* VNi8 [I4/mmm, #139]: MACE-MPA-0 (machine-learned potential) compression modulus 212 GPa
* TaNi2Pb [Fm-3m, #225]: DFT-LDA compression modulus 199 GPa
* Nb6Pt3CuNi2 [C2/m, #12]: DFT (PBEsol) compression modulus 227 GPa
* Ir2Ru [Immm, #71]: PET-OMAD-S (machine-learned potential) compression modulus 364 GPa
* MgCu2SiSe4 [I-42m, #121]: HISS compression modulus 65 GPa
* MnFe2Rh [I4/mmm, #139]: DFT (PBEsol) (remark: doubtful) compression modulus 188 GPa
* V3Zn [Pm-3n]: r2SCAN meta-GGA compression modulus 178 GPa
* CdZnGeSe4 [I-4, #82]: PET-MAD-S 1.6+D3(BJ) (machine-learned potential) compression modulus 41 GPa
* ScSbFe2O6 [R3]: PET-OMat-S (machine-learned potential) (remark: not the ground state) compression modulus 161 GPa
* NiAl3 [Pmmm]: r2SCAN meta-GGA compression modulus 126 GPa
* Mg2NiAg3 [R-3m, #166]: HSE06 hybrid DFT compression modulus 80 GPa
* Cs2Al2As2S [C2/m]: PET-OMAD-S (machine-learned potential) compression modulus 26 GPa
* Ba2SrMg [P4/mmm, #123]: DFT (PBEsol) compression modulus 13 GPa
* ScAlO3 [R-3]: PET-OMat-S (machine-learned potential) compression modulus 194 GPa [experiment: ScAlO3 (orthorhombic perovskite, Pnma): bulk modulus = 232 GPa (298 K)]
* Ti2MoSi [Ama2, #40]: PET-MAD-S 1.6 (machine-learned potential) compression modulus 157 GPa
* HfNi2Cu [P4/mmm, #123]: DFT (PBEsol) compression modulus 178 GPa
* cadmium metaphosphate [P-31m, #162]: PET-MAD-S 1.6 (machine-learned potential) compression modulus 183 GPa
* Zr3Zn [Pm-3m, #221]: DFT (PBEsol) compression modulus 103 GPa
* AlB3As2P2 [Fmm2]: DFT (PBEsol) compression modulus 127 GPa
* Zn3SbI3 [Pm, #6]: DFT (PBEsol) compression modulus 20 GPa
* PtCuAl2 [I4/mmm, #139]: DFT (PBEsol) compression modulus 170 GPa
* Ba3Ti2Se6 [I4/mmm, #139]: DFT (PBEsol) compression modulus 48 GPa
* SrPt3In2 [P6/mmm, #191]: rev-vdW-DF2 compression modulus 112 GPa
* Ba2IrNiO6 [Fm-3m, #225]: DFT (PBEsol) compression modulus 150 GPa
* CaTiB4 [P6/mmm]: SevenNet-0 (machine-learned potential) compression modulus 250 GPa
* Y3AuZn2 [P-3m1]: MACE-MPA-0 (machine-learned potential) compression modulus 64 GPa
* Ta4VC2N3 [P3m1, #156]: DFT (PBEsol) compression modulus 331 GPa
* Mo4SnGeC2 [P-6m2]: DFT (PBEsol) compression modulus 215 GPa
* RbLiCdSeS [C222_1, #20]: DFT (PBEsol) compression modulus 25 GPa
* InGa3P2Sb2 [R3m, #160]: PET-OMAD-S (machine-learned potential) compression modulus 56 GPa
* RbCdP [P-6m2, #187]: DFT (PBEsol) compression modulus 33 GPa
* GeHfO3 [P2_1/m, #11]: DFT (PBEsol) compression modulus 96 GPa